Computed values

[r²SCAN-D4/SMD//B3LYP-D4] the aqueous cleavage of the Hf-O bond of Hf(OH)3-OAl(OH)2(H2O) (a cluster model of doped or mixed HfO2) by H2O2 (keeping its O-O bond), 3 further explicit waters, etchant at 1 mol/L, a path on which the metal first binds the new group (remark: this method missed its lab check; the change with temperature is unreliable; the metal has fewer neighbors than in many solids, so may react far more easily than its film; the metal may hold too few waters; ωB97M-V's barriers on metals are below measured ones; forms with a further bridge, which can be much lower, were left out): decadic logarithm of the Eyring–Polanyi rate per bond in s⁻¹ at 80 °C with etchant at 1 mol dm⁻³ = 6.1
[HSE06+rVV10 on r²SCAN+rVV10 geometries] isolated Nb atom on unsupported graphene with a carbon divacancy (remark: the same calculation in r2SCAN+rVV10 missed its lab check): adsorption energy at the most stable site, relative to the isolated atom (positive = bound) = 8.44 eV, relative energy of the permeation transition state (reference: isolated atom) = -6.25 eV, energy of the lowest-energy site referenced to the adatom on the pristine sheet = -7.24 eV, energy relative to an adatom on the pristine sheet at the transition state for passing through = -5.05 eV
[G0W0 from r²SCAN + r²SCAN relaxation energies] dysprosium oxide (space group #206), C_O (remark: an unsure finite-size correction; a charge may not be stable; the host's gap may be too narrow; not converged with the cell's size; not checked against measurements; 4f levels left out): E(+4/+3) - E_VBM = 2.72 eV
[TASK on r²SCAN+rVV10 geometries] 2H-WSe2 (P63/mmc) with Nb on 2% of the W sites (3.2×10²⁰ cm⁻³), bulk layered crystal, periodic array of neutral dopants, at the undoped r2SCAN+rVV10 lattice, no spin-orbit coupling (remark: the same calculation in HSE06 missed its lab check): calculated change in the gap between the host-like VBM and CBM on doping = -0.030 eV